orthorhombic Zn2InAsN4 [No. 31] by GGA-PBEsol -> bulk modulus 159 GPa